DFT results

Within DFT (r2SCAN), the (0001) surface of Ca7MnRu16O48 (space group P-31m) is found to have a surface energy of 0.82 J/m2.